Computed values

Q: What does DFT (LDA) give for a neutral Si monovacancy (VSi) (site 2 of 2) in SnSi2Ge3 (space group P3m1) (24-site supercell)?
A: The density of states within about 0.4 eV of the Fermi level is 0.213 states/eV per atom.

Task: estimate the DFT-r2SCAN result for PtCu4 (001) (space group Immm) (thickness t = 19.5 Å).
Answer: work function 4.42 eV

Q: What does DFT-r2SCAN give for a neutral H interstitial (H_i) in Si-I (pure-element reservoirs, 32-atom supercell) (remark: doubtful: it includes the strain energy of another functional's geometry)?
A: The defect formation energy is 1.65 eV.

Q: What does DFT-HSE06 give for a freestanding sheet of MoSe2?
A: The calculated widest gap near the Fermi level is 2.068 eV and the calculated gap between filled and empty levels is 2.068 eV.

Q: What does PBE+D4 give for a neutral In monovacancy (VIn) (next to 3 P and 1 Sb) in In3P2Sb (space group P3m1) (in-plane biaxial strain of +2%, (0001) orientation (pseudocubic {111}), 24-atom simulation cell, elemental phases as reference) (remark: doubtful: it includes the strain energy of another functional's geometry)?
A: The defect formation energy is 2.13 eV.

Q: What does DFT-PBE give for Ta substituting for Mo in WMoO6 (space group P4cc) (1 in 4)?
A: The calculated widest gap near the Fermi level is 0.278 eV and the calculated gap between filled and empty levels is 0.000 eV.

Task: estimate the MACE-MPA-0+D3(BJ) (machine-learned potential) result for InGaScAlO6 (space group Cm).
Answer: transverse speed of sound in a polycrystal 2.807 km/s and elastic Debye temperature 413.2 K

Task: estimate the DFT-PBEsol result for a neutral Co vacancy in B2 CoFe (space group Pm-3m) (32-atom cell, Co-rich).
Answer: defect formation energy 1.64 eV